Computed values

Compound; Space group; System; Theory; Result; lab value
MgNi2Be2; I4/mmm; -; r2SCAN; E_f -0.01 eV per atom; -
PSCl; Cc; -; the Bethe-Salpeter equation (on r2SCAN's bands); "lowest singlet exciton binding energy from the Bethe–Salpeter equation 0.975 eV; energy separation from S1 to the first bright excitonic state 19 meV; total oscillator strength of the lowest bright exciton 0.20 per nm³; oscillator strength of the first bright exciton along its strongest polarization direction 0.6 per nm³; E(S1) − E(T1) 561.0 meV"; -
TeO2; P21/c; temperature: 300, bands: hse06, carriers: holes, doping: 19; derived from HSE06 and from r2SCAN's bands fitted to HSE06's (with spin-orbit coupling); theoretical band gap with SOC 3.43 eV; TeO2 (α, P41212): optical gap 3.75 eV
La2Ga2Br; P63/mmc; -; r2SCAN; "plasma energy ħω_p (r2SCAN) 2.97 eV; ρ(300 K) for 8 nm × 8 nm wire from r2SCAN 59.7 μΩ-cm; r2SCAN electron-phonon resistivity at 77 K in the Ziman approximation 10.03 μΩ-cm; phonon-limited temperature coefficient of resistivity α (r2SCAN, 300 K) 0.34 % per K; Drude mean free time of electrons at 300 K from the r2SCAN functional 11.4 fs; ρ_max/ρ_min over crystal directions in r2SCAN 3.16"; -
Na2TiS3; C2/m; -; r2SCAN+rVV10; volume 19.2 Å³/atom; -
PdPtS2; Pmmm; -; HSE06, on the structure from r2SCAN; high-frequency dielectric constant (HSE06) 11.00; -
Cs2Te5; Cmcm; -; r2SCAN+rVV10; "volumetric mass density 5.14 g/cc; energy relative to competing phases -16 meV per atom; atomisation energy per atom 2.70 eV per atom"; -
La2O2(CN2); Cmce; -; r2SCAN; "volumetric mass density 5.61 g/cc; energy relative to competing phases -65 meV per atom; atomisation energy per atom 6.72 eV per atom"; -
KAg2Sb; P21/m; -; PBEsol; "volumetric mass density 5.93 g/cc; density of states at the Fermi energy 0.31 per eV per atom"; -
cubic Rb2SnI6; -; -; r2SCAN+rVV10 with independent particles and HSE06's gap; "IPA optical dielectric constant 4.77; variation of the optical absorption onset with polarisation 0.00 eV; absorption coefficient at 589 nm 7.69 per μm"; -
YSb; P63/mmc; -; r2SCAN; magnetization M 0.00 μB/atom; -
Cs2CaSnH6; P4mm; -; r2SCAN; "theoretical Kane energy at the minimum direct band gap 4.39 eV; theoretical optical absorption edge minus bandgap 0.00 eV"; -